DFT results

crystal	space group	case	method	density of electronic states g(E) within roughly 0.2 eV on either side of the Fermi level [states/eV per atom]
ZrAgZn2	Fm-3m	(110) surface, 6.8 Å film	r2SCAN+SOC	0.589
V4W5	C2/m	-	r2SCAN+rVV10	0.689